Compound & Symmetry & Method & Result \\
\hline
CeTcPH & P4/nmm, No. 129 & r2SCAN meta-GGA & product of resistivity and electron mean free path along the least favourable axis 38.7 ×10⁻¹⁶ Ω m²; transport spin polarisation -32 % \\
Sr3Zn2In & Cmmm, No. 65 & r2SCAN meta-GGA & product of resistivity and electron mean free path along the least favourable axis 17.8 ×10⁻¹⁶ Ω m² \\
Ca2NiCu2 & Immm, No. 71 & r2SCAN meta-GGA & product of resistivity and electron mean free path along the least favourable axis 19.5 ×10⁻¹⁶ Ω m² \\
CoPt3Cu2 & Cmmm, No. 65 & r2SCAN meta-GGA & product of resistivity and electron mean free path along the least favourable axis 20.4 ×10⁻¹⁶ Ω m² \\
MgAu5As & P4/mmm, No. 123 & r2SCAN meta-GGA & product of resistivity and electron mean free path along the least favourable axis 11.4 ×10⁻¹⁶ Ω m² \\
Sr2MgPt3As4 & P-4m2, No. 115 & r2SCAN meta-GGA & product of resistivity and electron mean free path along the least favourable axis 54.2 ×10⁻¹⁶ Ω m² \\
NbVWMo3 & P21/m, No. 11 & r2SCAN meta-GGA & product of resistivity and electron mean free path along the least favourable axis 9.88 ×10⁻¹⁶ Ω m² \\
Y4PtAsSe2 & P2/m & r2SCAN meta-GGA & product of resistivity and electron mean free path along the least favourable axis 33.3 ×10⁻¹⁶ Ω m² \\
Ca2PdPt4Sb3 & P-4m2, No. 115 & r2SCAN meta-GGA & product of resistivity and electron mean free path along the least favourable axis 37.0 ×10⁻¹⁶ Ω m² \\
Fe2RhSi & P4mm, No. 99 & r2SCAN meta-GGA & product of resistivity and electron mean free path along the least favourable axis 20.5 ×10⁻¹⁶ Ω m²; transport spin polarisation 63 % \\
Y2AgAu3 & P4mm & r2SCAN meta-GGA & product of resistivity and electron mean free path along the least favourable axis 19.0 ×10⁻¹⁶ Ω m² \\
Sc4CuC2S & P-6m2 & r2SCAN meta-GGA & product of resistivity and electron mean free path along the least favourable axis 112 ×10⁻¹⁶ Ω m² \\